Simulation summary

Q: What does vdW-DF3-opt2 give for Ge substituting for C (next to 2 Mo, 1 Ti and 3 Zr) in Zr2TiMoC4 in P-1 (1 in 16) (remark: doubtful: it includes the strain energy of another functional's geometry)?
A: The substitution energy is 2.4 eV.